Mo2STe3 (Pm) / rev-vdW-DF2 / atomic volume: 23.9 A^3/atom